Calculated properties

pyrrole adsorbed on bare Ir(111) (undissociated, 0.98 molecules/nm²) was studied in rev-vdW-DF2, where its shortest bond from adsorbate C to surface Ir equals 2.13 Å.